First-principles data

C (carbon) (space group Fd$\bar{3}$m), substitutional Hg impurity, net spin 2 μB at charge 0 and 1 μB at charge -1
functional: DD-r2SCAN
remark: the spin is unsure
mass-weighted displacement ΔQ between the charge states (0/-1): 0.91 amu^½ Å
largest displacement of an atom between the charge states (0/-1): 0.05 Å

wurtzite GaN (space group P63mc), vacancy of N, net spin 1 μB at charge +2 and 0 μB at charge +1
functional: DD-r2SCAN
remark: one charge is never the lowest (negative U)
mass-weighted displacement ΔQ between the charge states (+2/+1): 3.50 amu^½ Å
largest displacement of an atom between the charge states (+2/+1): 0.22 Å

monoclinic hafnium(IV) oxide, complex of Zr on the Hf site and a vacancy on the O sublattice, on the O site with 4 Hf neighbours at a mean 2.20 Å, net spin 0 μB at charge 0 and 1 μB at charge -1
functional: DD-r2SCAN
mass-weighted displacement ΔQ between the charge states (0/-1): 2.01 amu^½ Å
largest displacement of an atom between the charge states (0/-1): 0.13 Å

beta-trisilicon tetranitride (space group P6$_3$/m), complex of antisite Si on the N sublattice and a vacancy on the N sublattice, on the N site with 3 Si neighbours at a mean 1.74 Å and the N site with 3 Si neighbours at a mean 1.74 Å, net spin 0 μB at charge 0 and 1 μB at charge -1, in a metastable form at charge 0
functional: HSE06
remark: one charge is never the lowest (negative U)
mass-weighted displacement ΔQ between the charge states (0/-1): 2.09 amu^½ Å
largest displacement of an atom between the charge states (0/-1): 0.18 Å

Si (elemental silicon), complex of a substitutional S impurity and the Ni interstitial, net spin 0 μB at charge +2 and 1 μB at charge +1
functional: DD-r2SCAN
mass-weighted displacement ΔQ between the charge states (+2/+1): 1.29 amu^½ Å
largest displacement of an atom between the charge states (+2/+1): 0.12 Å

beta-gallium sesquioxide (space group C2/m), C on the O site, on the O site with 3 Ga neighbours at a mean 1.87 Å, net spin 0 μB at charge +2 and 1 μB at charge +1, in a metastable form at charge +2
functional: HSE06
remark: one charge is never the lowest (negative U)
mass-weighted displacement ΔQ between the charge states (+2/+1): 3.35 amu^½ Å
largest displacement of an atom between the charge states (+2/+1): 0.24 Å

an N vacancy near the interface of pseudomorphic Al0.25Ga0.75N on GaN(0001), 4.2 Å into the GaN from interface 1, the Ga face, (0001), of GaN against Al0.25Ga0.75N, at a site bonded to 4 Ga
functional: HSE06
remark: one site in one model; this method missed its lab check
mass-weighted displacement ΔQ between the charge states (+3/+1): 7.6 amu^½ Å

4H-carborundum, complex of the H interstitial and the N interstitial, net spin 1 μB at charge +1 and 0 μB at charge 0
functional: HISS
mass-weighted displacement ΔQ between the charge states (+1/0): 0.73 amu^½ Å
largest displacement of an atom between the charge states (+1/0): 0.07 Å

alpha-quartz silicon(IV) oxide, As on the Si site, net spin 0 μB at charge +1 and 1 μB at charge 0
functional: HSE06
remark: one charge is never the lowest (negative U)
mass-weighted displacement ΔQ between the charge states (+1/0): 5.18 amu^½ Å
largest displacement of an atom between the charge states (+1/0): 0.56 Å

interstitial Hf near the interface of monoclinic HfO2(001) on amorphous SiO2, 1.1 Å into the amorphous SiO2 from interface 2, bonded to 5 O at charge +4, bonded to 6 O at charge -2
functional: HSE06
remark: one site in one model; includes a wider rearrangement of the stack; the defect moves or rebonds away from this site; this method missed its lab check; includes rebonding
mass-weighted displacement ΔQ between the charge states (+2/0): 10.7 amu^½ Å

zinc-blende Si$_{0.5}$Ge$_{0.5}$, Se on the Si site, an ordered alloy, net spin 1 μB at charge +1 and 0 μB at charge 0
functional: HSE06
mass-weighted displacement ΔQ between the charge states (+1/0): 0.53 amu^½ Å
largest displacement of an atom between the charge states (+1/0): 0.01 Å

interstitial H near the interface of HfO$_2$/SiO$_2$ on Si(110), 2.3 Å into the amorphous HfO2 from interface 3, the second interface of SiO2 with HfO2, bonded to 1 O at charge +1, bonded to 3 Hf at charge -1
functional: HSE06
remark: one site in one model; one charge is only metastable; its depth differs with its charge; this method missed its lab check; includes rebonding
mass-weighted displacement ΔQ between the charge states (+1/-1): 12.8 amu^½ Å

wurtzite AlN (space group P63mc), Be on Al's site next to a vacancy of Al, net spin 1 μB at charge -1 and 0 μB at charge -2
functional: DD-r2SCAN
remark: the spin is unsure; may be a broken-symmetry spin state; the pair isn't bound at some charges
mass-weighted displacement ΔQ between the charge states (-1/-2): 1.07 amu^½ Å
largest displacement of an atom between the charge states (-1/-2): 0.10 Å

O vacancy near the a-HfO$_2$/monolayer-WSe$_2$ interface, 5.0 Å into the amorphous HfO2 from interface 2, at a site bonded to 3 Hf
functional: HSE06+D3(BJ)
remark: one site in one model; one charge is only metastable; the defect moves or rebonds away from this site; a lower structure may be missing; this method missed its lab check; includes rebonding
mass-weighted displacement ΔQ between the charge states (+2/0): 12.6 amu^½ Å

InGaZnO$_4$ (indium gallium zinc oxide) (space group P2/m), Mn on the Ga site, with its cations ordered, net spin 3 μB at charge +1 and 4 μB at charge 0
functional: HSE06
mass-weighted displacement ΔQ between the charge states (+1/0): 2.98 amu^½ Å
largest displacement of an atom between the charge states (+1/0): 0.28 Å

monoclinic zirconium(IV) oxide (space group P2$_1$/c), Co on the Zr site, net spin 5 μB at charge 0 and 4 μB at charge -1
functional: HISS
mass-weighted displacement ΔQ between the charge states (0/-1): 3.11 amu^½ Å
largest displacement of an atom between the charge states (0/-1): 0.27 Å

bixbyite diindium trioxide, Ga on the In site, on the In site with 6 O neighbours at a mean 2.18 Å, net spin 1 μB at charge +1 and 0 μB at charge 0
functional: DD-r2SCAN
mass-weighted displacement ΔQ between the charge states (+1/0): 3.18 amu^½ Å
largest displacement of an atom between the charge states (+1/0): 0.24 Å

sapphire (aluminum(III) oxide), P on the O site, net spin 1 μB at charge +4 and 0 μB at charge +3
functional: DD-r2SCAN
remark: it has rearranged away from the named sites; an unsure charge correction
mass-weighted displacement ΔQ between the charge states (+4/+3): 2.56 amu^½ Å
largest displacement of an atom between the charge states (+4/+3): 0.40 Å

cubic boron monoarsenide, vacancy on the B sublattice, net spin 1 μB at charge -2 and 0 μB at charge -3
functional: HSE06
mass-weighted displacement ΔQ between the charge states (-2/-3): 1.41 amu^½ Å
largest displacement of an atom between the charge states (-2/-3): 0.08 Å

O_i point defect near the interface of a-Al$_2$O$_3$ on a-InGaZnO$_4$, 3.9 Å into the amorphous InGaZnO4 from interface 1, bonded to 1 Ga + 2 O at charge +2, bonded to 1 Ga + 2 In at charge -2
functional: HSE06
remark: one site in one model; a metastable level; the glass itself may hold the carrier; this method missed its lab check; includes rebonding
mass-weighted displacement ΔQ between the charge states (0/-1): 8.5 amu^½ Å

a Si vacancy near the interface of HfO2/SiO2 on Si0.75Ge0.25(001) strained to Si, 7.3 Å into the Si0.75Ge0.25 from interface 1, the upper (001) face of Si0.75Ge0.25 against SiO2, at a site bonded to 2 Ge + 2 Si
functional: HSE06
remark: one site in one model; one charge is only metastable; not converged with the cell's size; a charge may be bound only by the small cell; an unsure charge correction; this method missed its lab check; includes rebonding
mass-weighted displacement ΔQ between the charge states (-2/-4): 9.9 amu^½ Å

missing O atom near the interface of amorphous HfO$_2$ with amorphous InGaZn$_4$O$_7$, 5.4 Å into the amorphous HfO2 from interface 1, at a site bonded to 3 Hf
functional: HSE06
remark: one site in one model; one charge is only metastable; the defect moves or rebonds away from this site; not converged with the cell's size; a lower structure may be missing; this method missed its lab check; includes rebonding
mass-weighted displacement ΔQ between the charge states (+2/0): 19.9 amu^½ Å

missing O atom near the interface of amorphous HfO$_2$ with amorphous InGa$_3$Zn$_2$O$_8$, 0.7 Å into the amorphous InGa3Zn2O8 from interface 2, at a site bonded to 1 Ga + 1 Hf + 1 Zn
functional: HSE06
remark: one site in one model; one charge is only metastable; the glass itself may hold the carrier; not converged with the cell's size; a lower structure may be missing; this method missed its lab check; includes rebonding
mass-weighted displacement ΔQ between the charge states (+2/0): 27.2 amu^½ Å

InP (indium monophosphide), vacancy on the P sublattice, net spin 1 μB at charge +2 and 0 μB at charge +1
functional: HSE06
remark: one charge is never the lowest (negative U)
mass-weighted displacement ΔQ between the charge states (+2/+1): 10.92 amu^½ Å
largest displacement of an atom between the charge states (+2/+1): 0.67 Å